First-principles data

F-terminated Si(100)-(2×1) (one F per dimer atom), etch step F2(g) → F (on a further Si) + F (on the site's neighbour Si and the site's own Si), with the surface's Si-Si (the named bond) parted (the first reaction of F2 near the Si-Si back bond of (*Ge)(*Si)(*SiF)SiF; Ge in place of one of the site's Si neighbours), computational cell spanning 1.18 nm² in the surface plane / r2SCAN+rVV10 / change in the cell's outward dipole (with the products adsorbed, from the surface before the step) -0.01 e Å
α-cristobalite SiO2 cut along the (101) plane and hydroxylated to 4.9 Q³ Si–OH groups per nm², etch step (*NH)(*O)2SiF + CH3F(g) → (*NH)(*O)SiF2 + *OCH3 (CH3F breaking the Si-O back bond; NH in place of one of the site's O neighbours), computational cell spanning 1.63 nm² in the surface plane / r2SCAN+rVV10 / change in the cell's outward dipole (with the products adsorbed, from the surface before the step) 0.11 e Å
H-terminated Ge(100)-(2×1) (one H per dimer atom), etch step (*Ge)2GeF2 + H2O(g) → (*Ge)GeF2(OH) + *GeH (H2O breaking the Ge-Ge back bond; once the site has reacted with 1 HF), computational cell spanning 1.28 nm² in the surface plane / r2SCAN+rVV10 / change in the cell's outward dipole (at the transition state, from the surface before the step) 0.02 e Å / Hirshfeld charge of the reacting O atom (at the transition state) -0.18 e / Hirshfeld charge of the reacting H atom (at the transition state) 0.04 e / change in the cell's outward dipole (with the products adsorbed, from the surface before the step) -0.05 e Å